DFT results

crystal & space group & functional & result \\
\hline
Pt2PdGe (platinum palladium germanide) & Fmmm, orthorhombic & DFT (r2SCAN) & ε1 at 633 nm -0.66; Im(ε) at 633 nm 34 \\
Ta-Mo-Os compound Ta6MoOs & I4/mmm, tetragonal & DFT (r2SCAN) & D(EF) 0.57 per eV per atom \\
Ca3MnN3 (calcium manganese nitride) & Cmcm, orthorhombic & DFT (r2SCAN) & single-crystal elastic constant C44 55.0 GPa; single-crystal elastic constant C55 44.6 GPa; single-crystal elastic constant C66 51.6 GPa \\
Cs2AcBiSe4 (cesium actinium bismuth selenide) & P2/m, monoclinic & r²SCAN+rVV10 & number of electrons in occupied 5f states per Ac atom 0.5; band center ε_5f − E_VBM of occupied Ac states -2.33 eV; number of electrons in occupied 4p states per Se atom 4.8; band center ε_4p − E_VBM of occupied Se states -1.14 eV \\